{"formula": "C5H6N2O5", "sg": "P-1", "case": "at a pressure of 6 GPa", "xc": "HSE06+D3", "calculated bandgap energy [eV]": 3.40}
{"formula": "CuInIrTi", "sg": "F-43m", "xc": "HSE", "calculated bandgap energy [eV]": 0.00}
{"formula": "Br3Na2Tl", "sg": "Immm", "xc": "r²SCAN", "effective mass of electrons [m₀]": 0.68}
{"formula": "Cd4Mg3S6Se", "sg": "R3m", "xc": "PET-OMat-S+D3(BJ) (machine-learned potential)", "ΔHf [eV per atom]": -1.00}
{"formula": "RhV", "sg": "Pmma", "xc": "HSE", "remark": "doubtful: it includes the strain energy of another functional's geometry", "ΔHf [eV per atom]": -0.41}
{"formula": "Sc3Te4", "sg": "I-43d", "case": "at the lattice parameters of Np3Te4", "xc": "GGA-PBEsol", "DOS within ~0.4 eV of EF [states/eV per atom]": 0.972}
{"formula": "Rb3TeO3F3", "sg": "R3", "xc": "SevenNet-l3i5 (machine-learned potential)", "lowest zone-center optical phonon frequency (negative if imaginary) [cm-1]": 40.30}
{"formula": "Ag7Ni3", "sg": "C2/m", "xc": "GGA-PBEsol", "ΔHf [eV per atom]": 0.19}
{"formula": "MgS3Zn2", "sg": "I-4m2", "xc": "GGA-PBEsol", "volume per atom [A^3/atom]": 20.3}
{"formula": "MnRh5", "sg": "Cmmm", "xc": "LAK", "remark": "doubtful: it includes the strain energy of another functional's geometry", "ΔHf [eV per atom]": -0.12}
{"formula": "C28H12F4N4O2S2", "sg": "P-1", "case": "at a pressure of 2 GPa", "xc": "LDA", "remark": "doubtful: the gap is so narrow that the bands may be inverted", "effective mass of electrons [m₀]": 1.32}
{"formula": "AlAuPtSc", "sg": "F-43m", "xc": "GGA-PBEsol", "lowest zone-center optical phonon frequency (negative if imaginary) [cm-1]": 55.74}
{"formula": "CaCuSe4Zn2", "sg": "I-42m", "case": "+1.2% uniaxial deformation along [110]", "xc": "vdW-DF-C09", "calculated bandgap energy [eV]": 0.00}
{"formula": "Sc6C", "sg": "P-31m", "xc": "GGA-PBEsol", "volume per atom [A^3/atom]": 21.3}
{"formula": "S7Se3SnZr4", "sg": "P3m1", "xc": "rev-vdW-DF2", "calculated bandgap energy [eV]": 0.35}
{"formula": "AuCd2SnBi", "sg": "P3m1", "xc": "r²SCAN", "DOS within ~0.2 eV of EF [states/eV per atom]": 0.424}